First-principles data

the gas-phase ion-pair formation e⁻ + InMeBr → InMe⁺ + Br⁻ + e⁻ was studied in PBE0-D3(BJ)//ωB97X-D3(BJ) (remark: not checked against measurements), where its thermochemical threshold at 0 K equals 6.39 eV. Within ωB97M-V//ωB97X-D3(BJ), the dissociative (e,2e) reaction of gas-phase TeHF leading to neutral TeH and the F⁺ ion (remark: not checked against measurements) is found to have a thermochemical threshold at 0 K of 20.78 eV. Within r2SCAN-D4//ωB97X-D3(BJ), the gas-phase dissociative electron attachment e⁻ + Sn(NEtMe)3 → Sn(NEtMe)2⁻ + NEtMe (remark: not checked against measurements) is found to have a thermochemical threshold at 0 K of 0.21 eV. Within PBE0-D3(BJ)//ωB97X-D3(BJ), the gas-phase dissociative electron attachment e⁻ + WCl5(OMe2) → WCl5⁻ + Me2O (remark: not checked against measurements) is found to have a thermochemical threshold at 0 K of -2.54 eV. Within CCSD(T)//ωB97X-D3(BJ), the gas-phase dissociative ionization e⁻ + Al(SiMe3)Cl2 → Al(SiMe3)Cl⁺ (rearranged) + Cl + 2 e⁻ (remark: not checked against measurements) is found to have a thermochemical threshold at 0 K of 11.04 eV. the reaction OsO3F2(g) + e⁻ → OsO2F2(g) + O⁻(g) was studied in PBE0-D3(BJ)//ωB97X-D3(BJ) (remark: not checked against measurements), where its thermochemical threshold at 0 K equals 2.05 eV. Within r2SCAN-D4//ωB97X-D3(BJ), the gas-phase ion-pair formation e⁻ + GaMeCl → GaCl⁻ + CH3⁺ + e⁻ (remark: not checked against measurements) is found to have a thermochemical threshold at 0 K of 10.69 eV. the gas-phase dissociative ionization e⁻ + GaMe2(NH2) → GaMe(NH2)⁺ + CH3 + 2 e⁻ was studied in ωB97M-V//ωB97X-D3(BJ) (remark: not checked against measurements), where its thermochemical threshold at 0 K equals 9.52 eV. the electron-induced dipolar dissociation of gaseous MnI3 into I⁻ and MnI2⁺ was studied in r2SCAN-D4//ωB97X-D3(BJ) (remark: not checked against measurements), where its thermochemical threshold at 0 K equals 7.32 eV. the gas-phase dissociative electron attachment e⁻ + GeHMe2 → GeHMe + CH3⁻ was studied in CCSD(T)//ωB97X-D3(BJ) (remark: not checked against measurements), where its thermochemical threshold at 0 K equals 2.06 eV. dissociative ionization of gas-phase SCl3 by electron impact to give SCl2⁺ + Cl + 2e⁻ was studied in CCSD(T)//ωB97X-D3(BJ) (remark: not checked against measurements), where its thermochemical threshold at 0 K equals 10.10 eV. the gas-phase dissociative electron attachment e⁻ + TeCl(SH) → Te(SH)⁻ + Cl was studied in CCSD(T)//ωB97X-D3(BJ) (remark: not checked against measurements), where its thermochemical threshold at 0 K equals 0.52 eV. Within r2SCAN-D4//ωB97X-D3(BJ), the reaction SnCl4(g) + e⁻ → SnCl3(g) + Cl⁻(g) (remark: not checked against measurements) is found to have a thermochemical threshold at 0 K of -0.11 eV. Within B2GP-PLYP-D3(BJ)//ωB97X-D3(BJ), the gas-phase dissociative ionization e⁻ + Rh(PMe3) → Rh⁺ + PMe3 + 2 e⁻ (remark: not checked against measurements; an atom's spin-orbit lowering may be too small) is found to have a thermochemical threshold at 0 K of 9.83 eV. Within CCSD(T)//ωB97X-D3(BJ), the gas-phase dissociative ionization e⁻ + CCl → C + Cl⁺ + 2 e⁻ (remark: not checked against measurements) is found to have a thermochemical threshold at 0 K of 16.97 eV. the gas-phase dissociative ionization e⁻ + InH2(SMe) → InH2 + SMe⁺ + 2 e⁻ was studied in CCSD(T)//ωB97X-D3(BJ) (remark: not checked against measurements), where its thermochemical threshold at 0 K equals 12.35 eV. Within PBE0-D3(BJ)//ωB97X-D3(BJ), the gas-phase ion-pair formation e⁻ + La(SH)2 → La(SH)⁺ + SH⁻ + e⁻ (remark: not checked against measurements) is found to have a thermochemical threshold at 0 K of 7.23 eV. the dissociative (e,2e) reaction of gas-phase CoCl2(NH3) leading to neutral CoCl(NH3) and the Cl⁺ ion was studied in r2SCAN-D4//ωB97X-D3(BJ) (remark: not checked against measurements), where its thermochemical threshold at 0 K equals 16.67 eV. Within r2SCAN-D4//ωB97X-D3(BJ), the gas-phase dissociative electron attachment e⁻ + SnH2(NCMe) → SnH(NCMe) + H⁻ (NCMe: acetonitrile) (remark: not checked against measurements) is found to have a thermochemical threshold at 0 K of 1.92 eV. the gas-phase dissociative electron attachment e⁻ + NiF(acac) → NiF + acac⁻ (acac: acetylacetonato) was studied in PBE0-D3(BJ)//ωB97X-D3(BJ) (remark: not checked against measurements), where its thermochemical threshold at 0 K equals 1.67 eV. the gas-phase dissociative ionization e⁻ + CrO2Cl(NH2) → CrO2(NH2)⁺ + Cl + 2 e⁻ was studied in r2SCAN-D4//ωB97X-D3(BJ) (remark: not checked against measurements), where its thermochemical threshold at 0 K equals 12.85 eV. Within PBE0-D3(BJ)//ωB97X-D3(BJ), the gas-phase dissociative electron attachment e⁻ + SnCp(OH) → SnCp + OH⁻ (remark: not checked against measurements) is found to have a thermochemical threshold at 0 K of 2.32 eV. dissociative electron attachment to gas-phase SiH2FI yielding SiH2I⁻ + F was studied in B2GP-PLYP-D3(BJ)//ωB97X-D3(BJ) (remark: not checked against measurements), where its thermochemical threshold at 0 K equals 4.29 eV. the gas-phase ion-pair formation e⁻ + GaMe2(NH3) → GaMe2⁻ + NH3⁺ + e⁻ was studied in B2GP-PLYP-D3(BJ)//ωB97X-D3(BJ) (remark: not checked against measurements), where its thermochemical threshold at 0 K equals 9.67 eV. Within PBE0-D3(BJ)//ωB97X-D3(BJ), the gas-phase dissociative ionization e⁻ + SiMeCl2 → SiMeCl + Cl⁺ + 2 e⁻ (remark: not checked against measurements) is found to have a thermochemical threshold at 0 K of 16.50 eV. the electron-impact fragmentation of (CF3CO)2O gas into a rearranged CF3C(O)OC(O)CF2⁺ cation and the atomic anion F⁻ (parent molecule: trifluoroacetic anhydride) was studied in B2GP-PLYP-D3(BJ)//ωB97X-D3(BJ) (remark: not checked against measurements), where its thermochemical threshold at 0 K equals 9.60 eV. Within r2SCAN-D4//ωB97X-D3(BJ), the Ir⁺ + O2CH⁻ ion-pair channel in electron collisions with gas-phase Ir(O2CH) (remark: not checked against measurements; a ground state's spin is unsure) is found to have a thermochemical threshold at 0 K of 8.70 eV. the gas-phase dissociative ionization e⁻ + Zn(NEtMe) → Zn + NEtMe⁺ (rearranged) + 2 e⁻ was studied in r2SCAN-D4//ωB97X-D3(BJ) (remark: not checked against measurements), where its thermochemical threshold at 0 K equals 5.83 eV. Within CCSD(T)//ωB97X-D3(BJ), the gas-phase ion-pair formation e⁻ + Al(O2CH)2 → Al(O2CH)⁺ + O2CH⁻ + e⁻ (remark: not checked against measurements) is found to have a thermochemical threshold at 0 K of 8.71 eV. dissociative ionization of gas-phase SnCl3(OSiH3) by electron impact to give SnCl2(OSiH3)⁺ + Cl + 2e⁻ was studied in PBE0-D3(BJ)//ωB97X-D3(BJ) (remark: not checked against measurements), where its thermochemical threshold at 0 K equals 11.96 eV. Within CCSD(T)//ωB97X-D3(BJ), dissociative electron capture by MgI to give Mg + I⁻ in the gas phase (remark: not checked against measurements) is found to have a thermochemical threshold at 0 K of -1.09 eV. the gas-phase dissociative ionization e⁻ + SiH2(vinyl) → SiH2⁺ + C2H3 + 2 e⁻ was studied in ωB97M-V//ωB97X-D3(BJ) (remark: not checked against measurements), where its thermochemical threshold at 0 K equals 12.13 eV.